Computed values

ZnHfO3 [R-3c], (01-15) surface / r²SCAN / specific surface energy: 1.41 J/m²
(011) Ta₆Mo₅Ir surface [#71] / r²SCAN / specific surface energy: 3.32 J/m²
Sc4Pd3Cu [P4/mmm], (104) surface / r²SCAN / specific surface energy: 1.32 J/m²
(213̄0) YPd₂Al₃ surface [#191] / r²SCAN / specific surface energy: 1.60 J/m²